DFT results

formula  space group  case  method  remark  result
monoclinic ZrO<sub>2</sub>  -  carbon-on-oxygen substitution paired with a chlorine-on-oxygen substitution, O site (4 × Zr, 2.15–2.27 Å) + O site (3 × Zr, 2.05–2.16 Å), q = -1  r²SCAN  such values missed their lab check, which had only other elements  Zr 3d binding energy shift relative to defect-free bulk in the initial-state approximation (single atom 1.8 Å from the defect centre) -0.81 eV; Zr 3d binding energy shift relative to defect-free bulk in the initial-state approximation (single atom 1.9 Å from the defect centre) -0.73 eV; initial-state Zr 3d core-level shift (CLS) in binding energy vs. pristine bulk, mean over 2 atoms 3.1 Å from the defect centre -0.71 eV; Zr 3d binding energy shift relative to defect-free bulk in the initial-state approximation (single atom 3.4 Å from the defect centre) -0.11 eV; Zr 3d binding energy shift relative to defect-free bulk in the initial-state approximation (single atom 5.6 Å from the defect centre) -0.30 eV
monoclinic ordered Hf<sub>0.5</sub>Zr<sub>0.5</sub>O<sub>2</sub>  Pc  silicon-on-hafnium substitution paired with an oxygen vacancy, polar o-phase, (001) planes stacked Hf/Zr/Hf/Zr, q = -2, O site with 2 × d(Hf–O) of 2.04–2.13 Å and 1 × d(Zr–O) of 2.17 Å  r²SCAN  such values missed their lab check, which had only other elements  Zr 3d binding energy shift relative to defect-free bulk in the initial-state approximation (single atom 3.0 Å from the defect centre) -0.19 eV; Zr 3d binding energy shift relative to defect-free bulk in the initial-state approximation (single atom 3.2 Å from the defect centre) -0.88 eV; Zr 3d binding energy shift relative to defect-free bulk in the initial-state approximation (single atom 4.2 Å from the defect centre) -0.42 eV